Computed values

A Ga atom (bonded to 4 O at 1.84 to 1.91 Å) in amorphous InGaZnO4 (cooled at 270 K/ps) (defect-free, quenched sample 2) was studied in r2SCAN (remark: such values missed their lab check; a learned potential made the glass; the sign means little, as η is near 1), where its quadrupole coupling C_Q of ⁷¹Ga equals -17.2 MHz and its field-gradient asymmetry η equals 0.91.